- a W vacancy near the interface of amorphous HfO2 on monolayer WS2, 3.1 Å into the monolayer WS2 from interface 2, at a site bonded to 6 S: HISS (remark: one site in one model; one charge is only metastable; the carrier is trapped on other atoms nearby; not converged with the cell's size; the same calculation in HSE06 missed its lab check) transition level above valence band of monolayer WS2 (-3/-4) 2.50 eV